Simulation summary

Calculations on Sc6Fe16Ga7Si [Fm-3m, cubic] with DFT-r2SCAN yield a ΔHf of -0.2 eV/atom.

With r2SCAN+rVV10, we obtain for CsPbAs [P63mc, hexagonal] a ΔHf of -0.5 eV/atom.

Calculations on Zr5Al3N [P63/mcm, hexagonal] with DFT-r2SCAN yield a ΔHf of -0.8 eV/atom.

With DFT-r2SCAN, we obtain for PrY4Au5Ga30 [P4/m, tetragonal] a ΔHf of -0.4 eV/atom.

Calculations on Ti3GaN [Pm-3m, cubic] with DFT-r2SCAN yield a ΔHf of -1.1 eV/atom.

Calculations on ReRu3Si4 [Im-3m] with DFT-r2SCAN yield a ΔHf of -0.5 eV/atom.

With DFT-HSE06, we obtain for SnP2O7 [P63/m, hexagonal] a ΔHf of -2.2 eV/atom.

With DFT-r2SCAN, we obtain for Co2Fe3Se13 [P21/m, monoclinic] a ΔHf of -0.2 eV/atom.

With r2SCAN+rVV10, we obtain for BaSrPH [C2/m, monoclinic] a ΔHf of -1.1 eV/atom.

With DFT-r2SCAN, we obtain for Mg3Nb6O11 [P-3m1] a ΔHf of -2.7 eV/atom.

Calculations on WBe2 [I4/mmm, tetragonal] with DFT-r2SCAN yield a ΔHf of 0.1 eV/atom.

With DFT-PBEsol, we obtain for Cs3Bi2V2O8(AsO4) [C2/c, monoclinic] a ΔHf of -1.9 eV/atom.